{"formula": "Ca₈ZnSn₂", "sg": "C2/m", "xc": "r2SCAN", "ρλ along the worst axis [×10⁻¹⁶ Ω m²]": 69.1, "transport spin polarisation [%]": 20}
{"formula": "CrCuGa₂", "sg": "P4/mmm", "xc": "r2SCAN", "ρλ along the worst axis [×10⁻¹⁶ Ω m²]": 17.1}
{"formula": "Sr₃Pd₂Sn₃", "sg": "C2/m", "xc": "r2SCAN", "ρλ along the worst axis [×10⁻¹⁶ Ω m²]": 37.2}
{"formula": "EuIrGe₂", "sg": "Cmcm", "xc": "r2SCAN", "ρλ along the worst axis [×10⁻¹⁶ Ω m²]": 26.3}